First-principles data

Formula & Symmetry & Case & expt. & Functional & Remark & Surface energy [J/m2] \\
\hline
MgCu & P4mm, tetragonal & (110) face, 4.4 Å slab & - & MACE-MPA-0 (machine-learned potential) & - & 0.82 \\
Ta₂WSi₆ & C222, orthorhombic & (001) face, 19.6 Å slab & - & r2SCAN & doubtful: it includes the strain energy of another functional's geometry & 2.34 \\
Hg₂ZnSeTe₂ & Imm2, orthorhombic & (100) face, 6.6 Å slab & - & LDA & - & 0.37 \\
NiSi & Pmmn & (100) surface, 5.9 Å film & - & PBE & doubtful: it includes the strain energy of another functional's geometry & 1.48 \\
Ga3PAsSb & Cm & (010) surface, 4.1 Å film & - & PBE & - & 0.41 \\
scheelite-type zirconium germanate & - & (001) face, 7.9 Å slab & - & r2SCAN & - & 1.14 \\
ordered Al₀.₄Ga₀.₆P & I4̄m2, tetragonal & (100) face, 7.8 Å slab & - & PET-OMat-S+D3(BJ) (machine-learned potential) & - & 1.08 \\
fcc rhodium metal & - & (111) face, 10.9 Å slab & - & rev-vdW-DF2 & - & 2.45 \\
ordered Sn₀.₅Ge₀.₅Te & Cm, monoclinic & (010) face, 6.4 Å slab & - & PET-OMat-S (machine-learned potential) & - & 0.33 \\
beta-yttrium pyrosilicate & C2/m, monoclinic & (110) face, 5.4 Å slab & - & PBEsol & doubtful: it includes the strain energy of another functional's geometry & 1.28 \\
NiSbSe & P2₁3, cubic & (001) face, 6.0 Å slab & - & WC & doubtful: it includes the strain energy of another functional's geometry & 0.74 \\
LaScGe & I4/mmm, tetragonal & (100) face, 4.3 Å slab & - & PET-MAD-S 1.6 (machine-learned potential) & - & 1.07 \\
Zr₂Ga & I4/mcm, tetragonal & (100) face, 6.6 Å slab & - & r2SCAN & doubtful: it includes the strain energy of another functional's geometry & 2.25 \\
rutile-type iridium oxide & - & (001) face, 4.7 Å slab & - & PBEsol & - & 2.91 \\
Sc4AlN5 & C2/m & (100) surface, 4.5 Å film & - & PET-OMat-S (machine-learned potential) & - & 3.12 \\
RuCo₆ & C2/m, monoclinic & (001) face, 16.4 Å slab & - & PET-OMat-S (machine-learned potential) & - & 2.73 \\
MgLuYAl & F4̄3m, cubic & (110) face, 5.1 Å slab & - & PET-OMat-S (machine-learned potential) & - & 1.04 \\
marcasite FeTe2 & Pnnm & (010) surface, 15.6 Å film & - & MACE-MPA-0 (machine-learned potential) & - & 0.54 \\
Ca₂N (dicalcium nitride) & R3̄m, rhombohedral & (112̄0) face, 7.1 Å slab & - & PBEsol & - & 0.84 \\
orthorhombic tridymite (silica) & C222₁, orthorhombic & (110) face, 13.1 Å slab & SiO2 (amorphous): mean surface energy 0.26 J/m² (296 K, total surface energy (enthalpy), heat of solution) & PBEsol & - & 1.84 \\
TaSiAs & P4/nmm, tetragonal & (100) face, 7.0 Å slab & - & LDA & doubtful: it includes the strain energy of another functional's geometry & 2.33 \\
chalcopyrite silver gallium telluride & - & (110) face, 8.9 Å slab & - & PBE & doubtful: it includes the strain energy of another functional's geometry & 0.20 \\
NbMo₂ & P3̄m1, trigonal & (101̄0) face, 5.3 Å slab & - & PET-MAD-S 1.6 (machine-learned potential) & doubtful: the cells may differ in a second way, such as a distortion that only some of them made, so their differences needn't come from the stated change & 2.44 \\
PdPtSbSn & P3m1, trigonal & (112̄0) face, 4.1 Å slab & - & PET-OMAD-S (machine-learned potential) & - & 0.80 \\